Computed values

Calculations on Zr6Co23 [Fm-3m] with r2SCAN yield a vibrational free energy (50 K) of 36 meV/atom, a vibrational free energy (100 K) of 34 meV/atom, a vibrational free energy (200 K) of 20 meV/atom, a vibrational free energy (298 K) of -5 meV/atom, a vibrational free energy (600 K) of -123 meV/atom and a vibrational free energy (1000 K) of -339 meV/atom.
With r2SCAN, we obtain for Tl6TeO6 [R-3] a rms displacement along one axis at 0 K (Tl) of 0.043 Å, a rms displacement along one axis at 0 K (Te) of 0.034 Å and a rms displacement along one axis at 0 K (O) of 0.065 Å.
With r2SCAN+rVV10, we obtain for C2H3N3S [P21/c] a highest phonon frequency of 3401 cm-1, a highest longitudinal phonon frequency at gamma of 3401 cm-1, a mean phonon frequency of 996 cm-1, a Debye temperature of the mean phonon frequency of 1911 K, a widest phonon gap of 1499 cm-1 and a zero point energy of 185.2 meV/atom.
With r2SCAN, we obtain for K2ZnP4O12 [Cc] (remark: signs depend on the cell's orientation) a piezoelectric strain coefficient (d11) of -0.9 pC/N, a piezoelectric strain coefficient (d12) of 0.6 pC/N, a piezoelectric strain coefficient (d13) of 2.1 pC/N, a piezoelectric strain coefficient (d15) of -0.2 pC/N, a piezoelectric strain coefficient (d24) of 3.0 pC/N and a piezoelectric strain coefficient (d26) of -5.1 pC/N.